{"compound": "RbAsF6", "space_group": "#148", "method": "HSE06", "electronic permittivity": 1.94, "refractive index": 1.39, "birefringence": 0.011, "reflectance below the gap": 0.027, "electronic polarisability [Å³ per formula unit]": 6.84}
{"compound": "ZnNi3O7", "space_group": "#148", "method": "r²SCAN+U", "electronic permittivity": 8.87, "ionic permittivity": 3.15, "refractive index": 2.98, "birefringence": 1.060, "reflectance below the gap": 0.247, "electronic polarisability [Å³ per formula unit]": 19.1}